Simulation summary

Compound	Space group	Case	Functional	Remark	Result	measured
Ca1 O6 Ru2 Sr1	No. 121	-	vdW-DF-C09	-	near-Fermi-level density of states (DOS, window half-width ≈ 0.2 eV) 0.731 states/eV per atom; spin polarization ratio near the Fermi energy -12.40 %; maximum spin magnetic moment on a single atom 0.784 Bohr magnetons	-
Hf1 P2 V1	No. 44	-	SCAN	-	near-Fermi-level density of states (DOS, window half-width ≈ 0.2 eV) 0.406 states/eV per atom; Fermi-surface average of v_F 2.279 10⁵ m/s; spin polarization ratio near the Fermi energy -41.24 %; maximum spin magnetic moment on a single atom 0.868 Bohr magnetons	-
A15 V3Sn	-	-	r2SCAN	-	near-Fermi-level density of states (DOS, window half-width ≈ 0.2 eV) 1.291 states/eV per atom	-
Ga4 Ta3 Zr3	No. 38	+1.6% biaxial strain parallel to (001), zero out-of-plane strain	PBE	-	near-Fermi-level density of states (DOS, window half-width ≈ 0.2 eV) 0.769 states/eV per atom; energy relative to the unstrained structure 9.163 meV/atom; average in-plane stress (tensile positive) 4.978 GPa	-
Cd2InAl3O8	Cm	+1.5% biaxial strain in the (001) plane	PBEsol	-	energy relative to the unstrained structure 3.552 meV/atom; average in-plane stress (tensile positive) 3.488 GPa	-
MoTiN2	P4/mmm	on the lattice of ZrTiN2	WC	-	near-Fermi-level density of states (DOS, window half-width ≈ 0.2 eV) 0.706 states/eV per atom; Fermi-surface average of v_F 4.756 10⁵ m/s	-
As2 Nb5 P4 Ta1	No. 44	-	SevenNet-l3i5 (machine-learned potential)	-	minimum optical phonon frequency ω_min at the Γ point (imaginary modes negative) 57.48 cm^-1	-
Hf2 O8 Si1 Sn1	No. 47	-	SevenNet-l3i5 (machine-learned potential)	-	heat of formation -2.67 eV atom⁻¹	-
Ba3 Hf2 O9 Zr1	No. 65	-	PBE	-	heat of formation -3.35 eV atom⁻¹	-
YSc2InN4	P2/m	-	PBEsol	-	density ρ 5.889 g/cm³; nearest-neighbor distance averaged over all atoms 2.274 Å; unit cell dimension a 5.623 Å; b-axis lattice constant 3.275 Å; c-axis lattice parameter 5.692 Å; cell angle beta (conventional cell) 109.9 deg	-
NbSSe	R3m	-	GFN1-xTB (tight binding)	-	near-Fermi-level density of states (DOS, window half-width ≈ 0.2 eV) 1.460 states/eV per atom; Fermi-surface average of v_F 1.210 10⁵ m/s	-
La1 Ni1 O3	No. 167	-	SCAN	-	near-Fermi-level density of states (DOS, window half-width ≈ 0.2 eV) 0.294 states/eV per atom	-
ordered Sn0.75Ge0.25O2	No. 71	-	rigid-ion Morse (force field)	-	volume per atom 11.3 Å³/atom	-
Br2 Mn1	No. 12	-	rVV10	-	maximum spin magnetic moment on a single atom 4.382 Bohr magnetons	Br2 Mn1 (trigonal, P-3m1): ordered moment = 5 μB (for Mn, 1.35 K)
Au1 Ga1 Te2	No. 129	-	MS2	-	near-Fermi-level density of states (DOS, window half-width ≈ 0.4 eV) 0.418 states/eV per atom	-
Ba1 Pd5	No. 191	-	PET-OMAD-S (machine-learned potential)	without LO-TO splitting	highest phonon wavenumber at q = 0 (without LO–TO splitting) 234 cm^-1	-